Simulation summary

- Ga7N2P2Sb3 [R3m]: WC electronic DOS in a window of about ±0.4 eV centered on the Fermi energy 0.119 states/eV per atom
- CuSi2 [Fm-3m, No. 225]: RPA@PBEsol (remark: doubtful: it includes the strain energy of another functional's geometry) formation energy 0.29 eV atom⁻¹
- Mn4Cu3Al [Immm], at 6 GPa: DFT (r2SCAN) cell parameter a 3.948 Å, unit cell dimension b 4.002 Å, unit-cell parameter c 11.15 Å, crystal density 8.245 g/cc, mean NN distance 2.333 Å, minimum first-shell distance around Mn 2.274 Å
- TaNi7 [C2/m, No. 12], collinear AFM, moments changing sign from one (010) plane to the next: DFT (r2SCAN) average volume per atom 11.3 Å^3/atom
- cadmium dichloride (CdCl2), ultrathin sheet: DFT (LDA) formation energy -1.22 eV atom⁻¹
- Hf2TaW6 [C2/m]: DFT (r2SCAN) electronic DOS in a window of about ±0.2 eV centered on the Fermi energy 0.726 states/eV per atom
- Hf2FeNi9 [P4/mmm, No. 123]: hybrid DFT (HSE06) net magnetic moment μ 0.49 Bohr magnetons per atom
- Mo2RhPt [Cmmm, No. 65]: PBEsol+SOC electronic DOS in a window of about ±0.2 eV centered on the Fermi energy 0.748 states/eV per atom
- NbMnAs [P-62m, No. 189]: PBEsol+DMFT (remark: not the ground state) largest long-lived d-shell local moment in the paramagnetic state 1.629 μ_B, largest instantaneous d-shell magnetic moment 2.453 μ_B
- Y4Rh3Pt [P4/mmm, No. 123], +2% isotropic strain within the (110) plane: PET-MAD-S 1.6 (machine-learned potential) average volume per atom 20.7 Å^3/atom
- Hf2ZrCo3 [P4/mmm, No. 123]: MACE-MPA-0 (machine-learned potential) formation energy -0.35 eV atom⁻¹
- Hf6SnSi [Pm-3, No. 200]: hybrid DFT (HSE06) calculated band-gap energy 0.00 eV
- Y6N5F [C2/m, No. 12]: PET-MAD-S 1.6 (machine-learned potential) softest optical mode frequency at q = 0 (negative if unstable) 146.9 cm⁻¹
- yttrium monoselenide (YSe) [P6_3mc, No. 186]: SCAN formation energy -1.46 eV atom⁻¹
- Nb3Al4 [I4/mmm, No. 139]: PET-OMAD-S (machine-learned potential) formation energy -0.14 eV atom⁻¹
- Mn4Ni5 [I4/mmm, No. 139]: hybrid DFT (HSE06) (remark: not the ground state) calculated band-gap energy 0.00 eV